Calculated properties

SnBiSbTe4 in R3m, sheet, 1 layer / HSE03 / calculated minimum vertical band gap 0.996 eV
ZnMgSiO4 in Imma, #74, V_Si (q = 0) center, 28-atom cell, from the pure elements / GGA-PBEsol / ΔEf 13.93 eV